Simulation summary

| formula | symmetry | case | theory | separation of the neighboring germanium atoms pulled apart most under tensile loading to 12.5% strain [Å] | separation of the neighboring germanium atoms pulled apart most under tensile loading to 15% strain [Å] | separation of the neighboring germanium atoms pulled apart most under tensile loading to 17.5% strain [Å] | separation of the neighboring germanium atoms pulled apart most under tensile loading to 20% strain [Å] | separation of the neighboring germanium atoms pulled apart most under tensile loading to 22.5% strain [Å] |
|---|---|---|---|---|---|---|---|---|
| Ge | Fd-3m | ordered alloy with Zn substituting for 1 of 16 Ge atoms, neutral Ge15Zn supercell, space group F-43m, uniaxial tension along [111], all other stress components relaxed | r²SCAN | 2.704 | 2.774 | 2.852 | 2.942 | 3.034 |